Calculated properties

| formula | symmetry | method | remark | computed energy band gap [eV] | experiment |
|---|---|---|---|---|---|
| PbSe | Cmcm | G0W0 with spin-orbit coupling | - | 0.99 | PbSe (phase not stated): band gap = 0.26 eV (298 K, direct, at L, optical absorption) |
| SmAgO2 | R-3m | HSE06 | 4f levels left out | 3.87 | - |
| Cu2CdSiSe4 | Pmn21 | r²SCAN | - | 0.80 | - |
| NaBa7W8O32 | I-4 | B3LYP | - | 0.00 | - |